DFT results

Crystal; Space group; Functional; Lowest optical phonon at the zone centre (negative if imaginary) [cm⁻¹]
Sc3Zr2Co2; C2/m; SevenNet-l3i5 (machine-learned potential); 68.86